Computed values

compound, space group, method, result
SnZnRbCs, "P21/m, no. 11", r2SCAN, field gradient Vzz (Cs) -4.84 ×10²¹ V/m²; field gradient's asymmetry (Cs) 0.53; quadrupole coupling size (Cs) 0.401 MHz; highest NQR line (Cs) 0.084 MHz; field gradient Vzz (Rb) 1.37 ×10²¹ V/m²; field gradient's asymmetry (Rb) 0.09
Pa2CaSe6, "C2/m, no. 12", r2SCAN+rVV10, field gradient Vzz (Ca) 1.35 ×10²¹ V/m²; field gradient's asymmetry (Ca) 0.96; quadrupole coupling size (Ca) 1.34 MHz; highest NQR line (Ca) 0.258 MHz; field gradient Vzz (Pa) 5.55 ×10²¹ V/m²; field gradient's asymmetry (Pa) 0.42
AlNi2La, "P63/mmc, no. 194", r2SCAN, field gradient Vzz (La) -9.78 ×10²¹ V/m²; field gradient's asymmetry (La) 0.00; quadrupole coupling size (La) 48.7 MHz; highest NQR line (La) 10.4 MHz; field gradient Vzz (Ni) 5.92 ×10²¹ V/m²; field gradient's asymmetry (Ni) 0.00
Rh5CoZr6, "Immm, no. 71", r2SCAN, field gradient Vzz (Co) 0.16 ×10²¹ V/m²; field gradient's asymmetry (Co) 0.96; quadrupole coupling size (Co) 1.60 MHz; highest NQR line (Co) 0.310 MHz